Computed values

thermal ALD of CuAl on Al/Cu-terminated η2-CuAl(001) (axes b < c < a) from Cu(P(CH3)3)(acac), then Al(C2H5)3, doses: 10 Pa for 2 s then 100 Pa for 10 s, with 5 s purges, acac: acetylacetonate by a mean-field microkinetic model on r2SCAN+rVV10//rev-vdW-DF2 (worse than guessing on published processes) (remark: this model missed its lab check; growth from the precursor alone may be false; the model has no sink for the precursor's carbon, so any that stays limits growth; saturation is unsure, as dense layers rebuild the surface; no growth of CuAl, with solid Al2O3 favoured; that may be false, as this functional puts deposition too far uphill) => net Al GPC at 100 °C 0.00 atoms/nm², net Cu GPC at 100 °C 0.00 atoms/nm²
thermal ALD of CoAl on Al/Co-terminated CoAl(110) from Co(tmeda)Cl2, then AlH3(N(CH3)3), doses: 10 Pa for 2 s then 100 Pa for 10 s, with 5 s purges, tmeda: tetramethylethylenediamine by a mean-field microkinetic model on RPBE//rev-vdW-DF2 (worse than guessing on published processes) (remark: this model missed its lab check; the model has no sink for the precursor's carbon, so any that stays limits growth; the cycles deposit an excess of the co-reactant's metal, with solid C favoured; the co-reactant alone keeps depositing its own metal) => net Al GPC at 200 °C 31000 atoms/nm², net Co GPC at 200 °C 0.0089 atoms/nm², net Al GPC at 300 °C 2.1e+06 atoms/nm², net Co GPC at 300 °C 0.10 atoms/nm², net Al GPC at 400 °C 1.1e+07 atoms/nm², net Co GPC at 400 °C 0.081 atoms/nm²